{"formula": "HfSnTe₃S", "sg": "Pm, No. 6", "xc": "r2SCAN+D3(BJ)", "lattice parameter a [Å]": 6.626, "unit cell dimension b [Å]": 3.858, "length of lattice vector c [Å]": 7.196}
{"formula": "Ga₃AlN₃As", "sg": "P3m1, No. 156", "xc": "GGA-PBEsol", "lattice parameter a [Å]": 3.329, "length of lattice vector c [Å]": 22.66}
{"formula": "InTe", "sg": "Fm3̄m, No. 225", "case": "Se incorporated on the Te sublattice (Se_{Te}), 1-in-16 replacement", "xc": "GGA-PBE", "lattice parameter a [Å]": 6.268, "average distance from the dopant site to its 6 nearest neighbors [Å]": 3.041, "lattice volume change on a per-atom basis [%]": -0.939}
{"formula": "YAl₂N₃", "sg": "Cmc2₁, No. 36", "xc": "GGA-PBEsol", "lattice parameter a [Å]": 10.12, "unit cell dimension b [Å]": 5.745, "length of lattice vector c [Å]": 5.104, "theoretical density [g/cm3]": 4.139, "mean nearest-neighbor separation [Å]": 1.947, "average distance d_avg from Al to the 4 nearest atoms [Å]": 1.896}
{"formula": "BaSrTiSnO₆", "sg": "F4̄3m, No. 216", "case": "Na incorporated on the Ba sublattice (Na_{Ba}), 1-in-4 replacement", "xc": "DFT-LDA", "lattice parameter a [Å]": 7.919, "average distance from the dopant site to its 12 nearest neighbors [Å]": 2.808, "lattice volume change on a per-atom basis [%]": -1.039}
{"formula": "HfZrMo₄", "sg": "F4̄3m, No. 216", "case": "vanadium incorporated on the Hf sublattice, 1-in-4 replacement", "xc": "GGA-PBE", "lattice parameter a [Å]": 7.563, "average distance from the dopant site to its 16 nearest neighbors [Å]": 3.152, "lattice volume change on a per-atom basis [%]": -1.197}
{"formula": "Ga₆As₅Sb", "sg": "R3, No. 146", "case": "Si incorporated on the As sublattice (Si_{As}) (site 3 of 3), dopant: Si, 10%", "xc": "r2SCAN meta-GGA", "lattice parameter a [Å]": 6.983, "length of lattice vector c [Å]": 20.12, "average distance from the dopant site to its 4 nearest neighbors [Å]": 2.397, "lattice volume change on a per-atom basis [%]": -0.439}
{"formula": "Sc4AlInN6", "sg": "C2/m", "xc": "GGA-PBE", "lattice parameter a [Å]": 16.31, "unit cell dimension b [Å]": 3.184, "length of lattice vector c [Å]": 5.521}
{"formula": "chalcopyrite-type ZnSnSb₂", "case": "Te incorporated on the Sb sublattice (Te_{Sb}), 1-in-16 replacement", "xc": "r2SCAN meta-GGA", "remark": "doubtful: the k-mesh, or the interpolation on it, may be too coarse", "lattice parameter a [Å]": 6.393, "length of lattice vector c [Å]": 12.54}
{"formula": "Mg₃Zn₅O₈", "sg": "Imm2, No. 44", "case": "Cd incorporated on the Mg sublattice (Cd_{Mg}) (site 2 of 3), 1-in-6 replacement", "xc": "GGA-PBE", "lattice parameter a [Å]": 6.635, "unit cell dimension b [Å]": 7.927, "length of lattice vector c [Å]": 8.002, "average distance from the dopant site to its 4 nearest neighbors [Å]": 2.196, "lattice volume change on a per-atom basis [%]": 2.233}
{"formula": "MgCoGeO₄", "sg": "Imma, No. 74", "case": "Ga incorporated on the Ge sublattice (Ga_{Ge}), 1-in-4 replacement", "xc": "GGA-PBEsol", "lattice parameter a [Å]": 5.886, "unit cell dimension b [Å]": 5.872, "length of lattice vector c [Å]": 8.299, "average distance from the dopant site to its 6 nearest neighbors [Å]": 2.003, "lattice volume change on a per-atom basis [%]": -0.292}
{"formula": "Mo3ReTe8", "sg": "Pmm2", "case": "Sb substituting for Te (site 4 of 4), 6.25% Sb", "xc": "r2SCAN+rVV10", "lattice parameter a [Å]": 3.567, "unit cell dimension b [Å]": 13.85, "length of lattice vector c [Å]": 6.128, "average distance from the dopant site to its 3 nearest neighbors [Å]": 2.751, "lattice volume change on a per-atom basis [%]": -1.475}
{"formula": "Mo₆GaAl", "sg": "Pm3̄, No. 200", "xc": "GGA-PBEsol", "lattice parameter a [Å]": 4.918}
{"formula": "In3P2Sb", "sg": "I-4m2", "xc": "r2SCAN meta-GGA", "lattice parameter a [Å]": 4.328, "length of lattice vector c [Å]": 18.36, "theoretical density [g/cm3]": 5.100, "mean nearest-neighbor separation [Å]": 2.622, "average distance d_avg from Sb to the 4 nearest atoms [Å]": 2.778}
{"formula": "ScInAl₂O₆", "sg": "R3, No. 146", "case": "Zn incorporated on the Al sublattice (Zn_{Al}) (site 1 of 2), 1-in-8 replacement", "xc": "GGA-PBEsol", "lattice parameter a [Å]": 5.127, "length of lattice vector c [Å]": 13.40, "average distance from the dopant site to its 6 nearest neighbors [Å]": 2.059, "lattice volume change on a per-atom basis [%]": 1.865}
{"formula": "L12 MnNi3", "sg": "Pm-3m", "observed": "a = 3.593 Å (L1_2)", "xc": "GGA-PBEsol", "lattice parameter a [Å]": 3.505}
{"formula": "Sn4GeSeTe4", "sg": "Cm", "case": "Bi substituting for Sn (site 4 of 4), 1 in 12", "xc": "GGA-PBEsol", "lattice parameter a [Å]": 7.501, "unit cell dimension b [Å]": 4.279, "length of lattice vector c [Å]": 18.29, "average distance from the dopant site to its 6 nearest neighbors [Å]": 3.155, "lattice volume change on a per-atom basis [%]": 0.079}
{"formula": "C40 NbSi₂", "case": "vanadium incorporated on the Nb sublattice, dopant: V, 11.1%", "xc": "GGA-PBEsol", "lattice parameter a [Å]": 4.741, "length of lattice vector c [Å]": 6.551, "average distance from the dopant site to its 10 nearest neighbors [Å]": 2.640, "lattice volume change on a per-atom basis [%]": -1.367}
{"formula": "BaCa2NSb", "sg": "P4/mmm", "case": "O substituting for N, 12.5% O", "xc": "GGA-PBE", "lattice parameter a [Å]": 4.976, "length of lattice vector c [Å]": 5.455, "average distance from the dopant site to its 6 nearest neighbors [Å]": 2.616, "lattice volume change on a per-atom basis [%]": -0.181}
{"formula": "inverse spinel Zn₂SnO₄", "sg": "Imma, No. 74", "xc": "GGA-PBE", "lattice parameter a [Å]": 6.095, "unit cell dimension b [Å]": 6.325, "length of lattice vector c [Å]": 8.813}
{"formula": "SnGeSiN₄", "sg": "Cm, No. 8", "case": "Sb incorporated on the Sn sublattice (Sb_{Sn}), 1-in-4 replacement", "xc": "GGA-PBEsol", "lattice parameter a [Å]": 10.18, "unit cell dimension b [Å]": 5.994, "length of lattice vector c [Å]": 5.884, "average distance from the dopant site to its 6 nearest neighbors [Å]": 2.089, "lattice volume change on a per-atom basis [%]": 0.709}
{"formula": "Mg₂SnSiO₆", "sg": "R3, No. 146", "case": "Cu incorporated on the Mg sublattice (Cu_{Mg}) (site 1 of 2), 1-in-8 replacement", "xc": "GGA-PBEsol", "lattice parameter a [Å]": 5.041, "length of lattice vector c [Å]": 13.63, "average distance from the dopant site to its 6 nearest neighbors [Å]": 2.122, "lattice volume change on a per-atom basis [%]": 0.003}
{"formula": "Hf2SnSiO8", "sg": "I-4m2", "case": "Y substituting for Hf (4-fold site), 1 in 4", "xc": "GGA-PBEsol", "lattice parameter a [Å]": 6.773, "length of lattice vector c [Å]": 6.398, "average distance from the dopant site to its 4 nearest neighbors [Å]": 2.149, "lattice volume change on a per-atom basis [%]": 3.374}
{"formula": "RuIr", "sg": "P-6m2", "xc": "GGA-PBEsol", "lattice parameter a [Å]": 2.709, "length of lattice vector c [Å]": 4.310, "theoretical density [g/cm3]": 17.78, "mean nearest-neighbor separation [Å]": 2.663, "closest atom–atom distance [Å]": 2.663}